Simulation summary

| Compound | Space group | System | Functional | Remark | Mean in-plane normal stress in the tension-positive convention [GPa] |
|---|---|---|---|---|---|
| In2 N4 Sc1 Y1 | P3m1, No. 156 | (112̄0) in-plane biaxial strain of +3% | r2SCAN | - | 5.244 |
| Cd2 S7 Se1 Zn6 | P3m1, No. 156 | (0001) in-plane biaxial strain of -0.8% | PBEsol | doubtful | -1.097 |
| zinc-blende ZnSe | F-43m | +1% biaxial strain in the (001) plane, other dimensions held | PBE | doubtful | 1.214 |
| Pb1 Se1 Sn1 Te1 | P2₁/m, No. 11 | (100) in-plane biaxial strain of -2.4% | LDA | - | -2.771 |
| wurtzite gallium(III) nitride | - | (112̄0) in-plane biaxial strain of +2.4% | PBEsol | doubtful | 9.085 |
| Ba2TiSnO6 | P4mm | -2% biaxial strain in the (001) plane | PBE | - | -5.998 |
| chalcopyrite copper gallium selenide | - | +1.6% biaxial strain parallel to (001), zero out-of-plane strain | PBEsol | - | 2.278 |
| iridium(III) selenide | Pbcn, No. 60 | +3% biaxial strain parallel to (001), zero out-of-plane strain | PBEsol | - | 9.589 |
| Mo1 O12 W3 | P4mm, No. 99 | (001) in-plane biaxial strain of +0.75% | PBEsol | - | 3.413 |
| Se1 Te3 W2 | P3m1, No. 156 | (0001) in-plane biaxial strain of -2.4% | rev-vdW-DF2 | - | -4.417 |
| In3 Sb1 | Pmm2, No. 25 | (100) in-plane biaxial strain of -1.2% | PBE | - | -0.926 |
| Na1 Pb3 | P4/mmm, No. 123 | (110) in-plane biaxial strain of -1.5% | PBEsol | - | -0.560 |
| Ge5 Si3 | Pm, No. 6 | +2% biaxial strain parallel to (010), zero out-of-plane strain | PBEsol | - | 3.604 |
| Co2 Cu1 Ru1 | Cm, No. 8 | +3% biaxial strain parallel to (100), zero out-of-plane strain | PBE | doubtful | 12.77 |
| Co1 Cu1 N4 Sr4 | C2/m, No. 12 | (001) in-plane biaxial strain of +0.5% | PBEsol | doubtful | 0.760 |
| InGaAsSb | Pmm2 | +1.5% biaxial strain in the (001) plane | PBEsol | - | 1.065 |